DFT results

Q: What does PBE give for a (11-20)-oriented AlB2-type CaGa₂ surface (slab thickness = 6.5 Å)?
A: The E_vac − EF is 3.87 eV.

Q: What does LDA give for a (11-20)-oriented intermetallic PdZn surface (No. 166) (slab thickness = 7.1 Å)?
A: The mean density of states in a window of roughly ±0.2 eV centred on EF is 0.340 states/eV per atom.

Task: estimate the HSE06@PBE result for the (11-20) surface of Al2O3 (R3m) (9.1 Å film).
Answer: calculated minimum direct band gap 5.288 eV
Experimentally, bulk Al2O3 (sapphire, R-3c) has a band gap of 9.0 eV.

Task: estimate the r²SCAN result for a (11-20)-oriented ordered Mg₀.₅Zn₀.₅Te surface (No. 160) (slab thickness = 4.4 Å).
Answer: CBM depth below vacuum 2.78 eV

Task: estimate the PET-OMat-S (machine-learned potential) result for Rb₄MoSe₂S₂ (No. 35).
Answer: average volume per atom 36.4 A^3/atom

Q: What does LDA give for the neutral S self-interstitial (Sᵢ) in ordered InSe₀.₅S₀.₅ (No. 187) (32-atom cell, μi = μi(pure element)) (remark: doubtful: it includes the strain energy of another functional's geometry)?
A: The E_f is 1.10 eV.

Q: What does PW91 give for a neutral H interstitial in SnSi5 (P31m) (36-atom cell, Si-rich) (remark: doubtful: it includes the strain energy of another functional's geometry)?
A: The E_f is 1.13 eV.

Q: What does PBEsol give for Zn incorporated on the Al sublattice (Zn_Al) in titanium tantalum aluminum carbide (TiTaAlC) (No. 164) (on 1 of 8 sublattice sites)?
A: The a-axis length is 3.055 angstrom, the unit-cell parameter c is 13.75 angstrom, the ⟨d⟩ from the doped site to its 12 NNs is 2.954 angstrom and the atomic volume change ΔΩ/Ω0 is 0.041 %.

Q: What does PBE give for a (100)-oriented tetragonal lanthanum oxychloride surface (No. 129) (slab thickness = 4.1 Å) (remark: doubtful: it includes the strain energy of another functional's geometry)?
A: The γ_surf is 0.51 J m⁻².

Q: What does RPBE give for a (001)-oriented SZO surface (No. 62) (slab thickness = 8.7 Å)?
A: The VBM depth below vacuum is 5.28 eV.

Q: What does PBE give for a (11-20)-oriented NbW₂CN₂ surface (No. 187) (slab thickness = 7.2 Å) (remark: doubtful: it includes the strain energy of another functional's geometry)?
A: The γ_surf is 2.95 J m⁻².

Task: estimate the r²SCAN result for a (11-20)-oriented theta-tantalum mononitride surface (No. 187) (slab thickness = 5.9 Å) (remark: doubtful: it includes the strain energy of another functional's geometry).
Answer: γ_surf 3.38 J m⁻²